Computed values

Within harmonic transition-state theory on optB88-vdW//rev-vdW-DF2, the dissociation of adsorbed H2 into 2 H adatoms on Ir(211) at an acetylacetonate coverage of 2.2 nm⁻² (1.82 nm² cell, acac: acetylacetonate) (remark: the same calculation in rev-vdW-DF2 missed its lab check on clean surfaces' barriers; it may split as it lands; the saddle is mainly another motion than the bond's breaking) is found to have a decadic logarithm of the forward rate coefficient in s⁻¹ at 200 °C of 9.2, a decadic logarithm of the forward rate coefficient in s⁻¹ at 300 °C of 9.6 and a decadic logarithm of the forward rate coefficient in s⁻¹ at 400 °C of 9.9. Within RPBE//r2SCAN+rVV10, a neutral S atom on Ge's site in H-terminated Ge(111) (lateral cell area of 1.25 nm²) (remark: r2SCAN+rVV10 missed its lab check; includes a rearrangement of the surface) is found to have an E_seg, L8 → L2 (negative if favorable) of -0.62 eV, a layer-8-to-layer-3 segregation energy, negative if favored of 0.00 eV and a segregation energy from layer 8 to layer 4, negative if favorable of 0.01 eV. layered hexagonal (held flat) ZnO with Al on 4.17% of the cation sites and compensating vacancies on 2.08% of the cation sites (stress-free, one quasi-random Zn45Al2O48 cell) was studied in HSE06 on r2SCAN+rVV10 geometries (remark: this method missed its lab check), where its computed electronic band gap (counting any defect levels) equals 2.7 eV. Within r2SCAN+rVV10, the etch step (*N)SiF3 + CHF3(g) → *N(CHF2) + SiF4(g) (CHF3 breaking the last Si-N back bond; once the site has reacted with 2 HF) on non-crystalline Si3N4 with areal densities of 4.3 fluorine atoms/nm² and 4.3 NH groups/nm² (initial d(Si-F) = 1.57, 1.58, 1.58 Å and d(Si-N) = 1.67 Å at the reacting Si, 1.67 Å bond broken, cell area 1.16 nm²) (remark: its edge-sharing tetrahedra may be unusually reactive; one patch of a glass that a learned potential made; one site of one small amorphous model; the surface is metastable, as it has a lower form) is found to have a highest occupied eigenvalue of the reacted slab, referenced to the vacuum level, with no gas-phase products present of -5.98 eV, a lowest unoccupied energy level of the slab relative to vacuum after the reaction step and removal of any gaseous product of -1.74 eV and an outward dipole difference per cell, μ_final − μ_initial, between the surfaces after and before the step, with any gaseous product desorbed of 0.13 e Å. Within DD-PBE0 on HSE06 geometries, Nb on Hf's site next to Zr on Hf's site in monoclinic HfO2 in P21/c (charge -1, spin 1, about C1 symmetry, nucleus: Hf with 7 O at 2.04 to 2.26 Å, 3.41 Å from the atom with the most spin) (remark: hardly checked against measurements for such a metal; the isotropic part lacks core polarization) is found to have a ¹⁷⁷Hf Fermi contact hyperfine interaction of 5.78 MHz and a ¹⁷⁷Hf anisotropic hyperfine parameter b (A∥ = a + 2b) of -0.13 MHz. Within r2SCAN+rVV10, a gain peak (mostly the bend of OH bonded to Si) in the infrared difference spectrum (after less before, reacting groups only, field normal to the surface, 20 cm-1 line width) of the step O-SiMe3* + SiH2(NEt2)2 → O-SiH2(NEt2)* + SiMe3(NEt2) (earlier: SiMe3(NMe2) binds at O-H and loses NMe2 as HNMe2) on α-cristobalite SiO2(101) with a single-silanol density of 4.9 nm⁻² (A_cell = 1.6 nm²) (remark: such values missed their lab check in r2SCAN+rVV10; the product may have lower forms) is found to have a harmonic frequency ω of 1033 cm-1. Within rev-vdW-DF2, the band of the bend of CH bonded to two C (mixed with the skeletal bend at C bonded to two C and Si; the 8th highest in wavenumber of 9 such; one mode per cell) at the reacting site after the step O-H* + SiPh(OMe)3 → O-SiPh(OMe)2* + MeOH on hydroxylated α-Al2O3(0001) with a bridging OH density of 15.3 nm⁻² (A_cell = 1.4 nm²) (remark: not checked against measurements; the product may have lower forms) is found to have an IR intensity per cell with the field normal to the surface of 18 km/mol. A Cd–Sc defect pair (Cd_Ga–Sc_Ga) in wurtzite GaN in P6_3mc (charge 0, spin 1/2, about Cs symmetry, nucleus: N with 3 Ga at 1.95 Å and 1 Cd at 2.28 Å, with the most spin) was studied in r2SCAN on HSE06 geometries, where its ¹⁴N quadrupole coupling constant e²qQ/h equals 2.34 MHz and its Voronoi spin population of the atom equals 0.415 electrons. the gas-phase dissociative ionization e⁻ + MoCp(NO) → MoCp + NO⁺ + 2 e⁻ was studied in CCSD(T)//ωB97X-D3(BJ) (remark: not checked against measurements; some of this molecule's thresholds have a large triples correction; a ground state's spin is unsure), where its thermochemical threshold E_th(0 K) equals 12.78 eV. A Ga atom (with a share of the trapped electrons; neighbours O at 1.85, 1.90 and 2.00 Å; nearest metal In at 2.61 Å; 2.61 Å from the defect) at interstitial H (charge -1; as a hydroxyl; nearest metals Ga at 2.3 Å, Ga at 2.4 Å, Ga at 2.6 Å, Ga at 2.7 Å and Ga at 2.8 Å) in a-InGaZnO (In:Ga:Zn = 1:4:1) was studied in HSE06 on r2SCAN geometries (remark: such values missed their lab check; a learned potential made the glass; metals trap two of the electrons, and in HSE06 such forms are almost never as stable as charge +1; includes a lasting rearrangement of the glass), where its ⁷¹Ga quadrupole coupling constant (C_Q) equals 20.2 MHz and its asymmetry parameter of the nuclear quadrupole interaction equals 0.71. Within rev-vdW-DF2, the reaction Pt(CH3)2(cod)(g) + 10 N2H4(g) → Pt(s) + 10 HCN(g) + 9 H2(g) + 10 NH3(g) (cod: 1,5-cyclooctadiene) (remark: this method missed its lab check, putting depositions too far uphill) is found to have an electronic energy of reaction of 3.23 eV, a reaction Gibbs energy at 200 °C with all gaseous species at partial pressures of 1 bar of -12.24 eV, a reaction Gibbs energy at 300 °C with all gaseous species at partial pressures of 1 bar of -14.84 eV and a reaction Gibbs energy at 400 °C with all gaseous species at partial pressures of 1 bar of -17.46 eV. The band of the O-H stretch of weakly hydrogen-bonded OH bonded to Al (4 modes per cell) at the reacting site before the step O-H* + HfCl4 → O-HfCl3* + HCl on AlN(10-10) passivated with one OH group on every outermost Al and one H atom on every outermost N (A_cell = 0.9 nm²) was studied in rev-vdW-DF2, where its mean bond distance of the stretching bonds equals 0.976 angstrom. Within rev-vdW-DF2//r2SCAN+rVV10, the removal of one surface atom as SiH4(g) on 4H-SiC(000-1) with one H on each top C atom, after adsorbing 8.1 H per nm² (A = 0.98 nm² per surface cell) (remark: not checked against measurements; a rebuilt layer, which a real surface needn't reach; an upper bound; not fully relaxed; on the hexagonally stacked one of this polytype's two terraces) is found to have a removal energy at the easiest site found, with any ligands taken from the surface of 4.08 eV. the aqueous equilibrium [Fe(C2H7NO)(H2O)4]²⁺ + C2H7NO ⇌ [Fe(C2H7NO)2(H2O)2]²⁺ + 2 H2O (ligand, in any protonation state: ethanolamine) was studied in ωB97M-V/SMD//B3LYP-D4 with 12 explicit outer waters (remark: this method missed its lab check; the method's mean absolute error on like measurements is 2.5 log units), where its log K for binding at 25 °C equals 0.9 and its Δ_rG° at 25 °C equals -5.2 kJ mol⁻¹. a bilayer of WSSe (S-W-Se from the bottom) on WSSe (Se-W-S from the bottom) in AbA AbA stacking (under a vertical pressure of 1 GPa, sites lettered from the bottom, anions in capitals) was studied in optB86b-vdW (remark: not checked against measurements; sensitive to the choice of valence shells), where its GSFE (enthalpy) w.r.t. AbA BcB stacking equals 106.12 meV per unit cell and its vdW gap d_vdW (atomic plane to atomic plane) equals 3.501 angstrom. a single adatom of W on Ru(0001) with one quarter of its top-layer sites taken by Pt was studied in transition-state theory on PBEsol with r2SCAN+rVV10's prefactor (remark: not checked against measurements; the added element's arrangement is assumed), where its per-path rate constant for hopping in the lowest-barrier direction at 25 °C equals 4.2e-10 s⁻¹, its per-path rate constant for hopping in the lowest-barrier direction at 100 °C equals 9.6e-06 s⁻¹, its per-path rate constant for hopping in the lowest-barrier direction at 250 °C equals 0.89 s⁻¹ and its per-path rate constant for hopping in the lowest-barrier direction at 400 °C equals 500 s⁻¹. An O atom (neighbours In at 2.10 Å (which has 3 O), In at 2.10 Å (5 O), In at 2.24 Å (6 O); 2.3 Å from the defect) at an O vacancy (charge 0; the missing O was bonded to 4 In; nearest metals In at 1.4 Å, In at 2.0 Å, In at 2.4 Å, In at 2.8 Å and Zn at 3.7 Å) in a-InZnO (In:Zn = 2:1) (1 eV broadening applied, energy calibrant: measured ZnO peak) was studied in LAK with a full core hole on r2SCAN geometries (remark: such values missed their lab check; a learned potential made the glass), where its location of the 5th of 5 maxima in the O K-edge absorption cross-section equals 547.3 eV. Within r2SCAN on r2SCAN+rVV10 geometries, a surface S atom (bonded to H and 3 Zn; donating an H bond to Br; 0.2 Å below the adsorbate-free surface's top heavy atom) beside reacted HBr (split into Br (on Zn) and H (on S)) on bare zinc-blende ZnS(110) (coverage 0.82 per nm²) (remark: other products may be lower) is found to have a ground-state Bader charge of S of -0.71 e and a q_Bader(S) with the core hole (hole charge included) of -0.48 e. Within r2SCAN+rVV10, wurtzite BeO with Mg on 4.17% of the cation sites (stress-free, one quasi-random Be46Mg2O48 cell, uniform polarization reversal through the layered hexagonal structure) (remark: not checked against measurements) is found to have a ferroelectric switching barrier of 285.3 meV per formula unit and a ΔE(reversed − initial), same dopant site occupancy of 0.0 meV per formula unit. Within RPBE + transition-state theory with a kT/h prefactor, a Si dangling bond (backed by three Si, a centre of the Pb family) near the interface of SiO2 on Si0.75Ge0.25(110) with the in-plane lattice parameter of the Si0.75Ge0.25 fixed to that of Si (0.9 Å into the Si0.75Ge0.25 from interface 1, total charge 0, reaction: Si-H + HF → Si-F + H2) (remark: one path at one site in one model; not checked against measurements) is found to have a log₁₀ of the forward reaction rate (s⁻¹) including zero-point energy at 125 °C of -5.3, a log₁₀ of the forward reaction rate (s⁻¹) including zero-point energy at 400 °C of 2.4, a base-10 logarithm of the reverse rate constant (s⁻¹) including zero-point energy at 125 °C of -12.9 and a base-10 logarithm of the reverse rate constant (s⁻¹) including zero-point energy at 400 °C of -2.1. Within HSE06, Bi on Se's site in orthorhombic Sb2Se3 in Pnma (on the 4c site with 3 Sb neighbours at a mean 2.87 Å) (remark: spin-orbit coupling matters here, and is left out; a lower state may be missing; not checked against measurements) is found to have a (+1/−1) CTL above the VBM of 0.86 eV and a (+1/−1) CTL below the CBM of 0.58 eV. Within r2SCAN+rVV10, Ta_2 on bare CoSi2(111) terminated by a Si-Co-Si trilayer (best structure from the search, no reaction with the substrate) (remark: this method missed its lab check) is found to have a −E_form per atom of the adsorbed cluster, relative to isolated adatoms (positive = stable) of -1.28 eV, a reaction energy for cluster(N) → cluster(N−1) + isolated adatom, all adsorbed of -2.56 eV, a formation energy per metal atom (reference: bulk metal) of 0.93 eV and a per-atom atomization energy of the supported cluster, to free atoms and the bare surface of 7.38 eV. Within transition-state theory on rev-vdW-DF2 on r2SCAN+rVV10 geometries, one triplet O2 molecule in amorphous ZrO2 (remark: not checked against measurements; a learned potential made the glass; the search can miss sites where the gas takes an electron or reacts; for the intact gas, which may also react with the glass; uncertain by an order of magnitude or more; a real film may be far more permeable; in some cells the gas reacts beyond the saddle, or a lower path may be missing, or the gas is partly an ion, which semilocal DFT favours, or some of the gas's spin passes to the glass, or a structure isn't fully relaxed, or the top is approximate, as no saddle converged, or one of the path's saddles is unconfirmed, so the barrier may be too low) is found to have a base-10 logarithm of the dilute-gas permeability P in mol/(m s Pa) at 25 °C, median across 5 cells of -81.6, a base-10 logarithm of the dilute-gas permeability P in mol/(m s Pa) at 200 °C, median across 5 cells of -57.4 and a base-10 logarithm of the dilute-gas permeability P in mol/(m s Pa) at 400 °C, median across 5 cells of -45.1. A N–vacancy defect pair (N_i–v_Al) in monoclinic AlCu in C2/m (vacant Al 4i site, closest neighbor Cu (2.43 Å), cell angle β = 125°) was studied in r2SCAN (remark: probably only metastable against splitting into two defects), where its relaxation volume in a 240-site supercell equals 1.9 Å^3, its nearest defect atom–Al distance equals 1.93 angstrom, its N–vacancy-centre distance equals 1.95 angstrom and its Bader net charge of the nitrogen atom forming the defect equals -2.43 e. Within r2SCAN on r2SCAN+rVV10 geometries, one Ne atom in a-InGaZnO4 (at one cell's bottleneck, in a ring of 2 Ga, 2 In, 1 Zn and 5 O atoms, centred 1.79 Å from the nearest atom of the undisturbed glass, closest contact Ne to O 2.31 Å) (remark: not checked against measurements; a learned potential made the glass; bonds of the glass change) is found to have a gas permeation barrier, taken as the maximum insertion energy along the easiest path through the glass with respect to the free gas of 2.25 eV and an energy barrier for diffusion along the easiest path through the glass (highest point minus lowest-energy site) of 1.63 eV. Si3Ge (P-4m2) doped with nitrogen to 1.9×10²⁰ cm⁻³ (0.521% of the silicon sites) (ordered alloy, periodic neutral dopants, site beside 4 Si, r2SCAN lattice of the undoped material, site symmetry m, SOC not included) was studied in TASK on r2SCAN geometries (remark: not checked against measurements), where its magnetic moment per dopant atom equals 1 μ_B, its local magnetic moment of N equals 0.05 μ_B and its mag. moment on the atoms bonded to N equals 0.28 μ_B. Within r2SCAN+rVV10//rev-vdW-DF2, atomic H adsorbed on Ru/Si-terminated CsCl-type RuSi(110) precovered with 3.1 PF3 per nm² (lateral cell area: 0.97 nm²) (remark: the same calculation in rev-vdW-DF2 missed its lab check on clean surfaces) is found to have a ΔE_form, H2(g) reference of -0.32 eV and an adsorption energy difference from the bare surface (positive if weaker) of -0.04 eV. Mo(CH3C(CH2)(CH3)N)((CH3)3CN)(N(CH3)2)2 adsorbed on Mo/Si-terminated tetragonal MoSi2(110) was studied in rev-vdW-DF2 (remark: this method missed its lab check), where its formation energy w.r.t. Mo(s) + CH4(g) + NH3(g) + H2(g) equals 7.52 eV. the aqueous-phase attack of the HF2⁻ ion that cleaves the Si–N bond of Si(NH2)3-NH2 (a cluster representing silicon nitride) (microsolvated by 6 extra waters, 1 mol/L etchant, associative route, not the most favorable path found) was studied in ωB97M-V/SMD//B3LYP-D4 (remark: this method missed its lab check; ωB97M-V's Si-N barriers are far below those from measured etch rates), where its maximum Gibbs energy rise from the reactants or any minimum to a later transition state at 25 °C equals 22.7 kJ mol⁻¹. Within r2SCAN+rVV10//rev-vdW-DF2, C2H5 adsorbed on Rh(111) precovered with 1.9 (EtCp) per nm² (1.57 nm² cell) (remark: the same calculation in rev-vdW-DF2 missed its lab check on clean surfaces; the slab's lower magnetic state isn't used) is found to have an energy of formation from CH4(g) and H2(g) of 1.13 eV. One impact of a neutral 50 eV Ar atom on H-passivated 2×1 Si(100) surface with each dimer atom capped by a single H (normal incidence, b(H) = 0.35 Å and b(Si) = 0.28 Å, with H 1.4 Å above the top and Si at it, T_s = 0 K) was studied in r2SCAN (remark: not checked against measurements; not converged with the k-mesh; one trajectory, not a mean), where its energy of the relaxed post-impact slab and all outgoing species at rest, relative to the initial slab plus the isolated projectile equals 9.49 eV. Within LDA, perovskite SrHfO3 with 2 Na substituting for Sr and 1 O vacancy per 8 formula units (unstressed, most stable arrangement identified, Pm space group, pseudo-cubic notation with a ≤ b ≤ c) (remark: not checked against measurements) is found to have a unit cell parameter a of 4.004 angstrom, a b lattice parameter of 4.023 angstrom, a lattice parameter c of 4.048 angstrom, a cell volume per formula unit of 65.20 Å^3, a mean angle subtended at a shared anion by adjacent octahedral cations of 155.3 ° and a maximum lattice angle deviation from 90° of 0.5 °.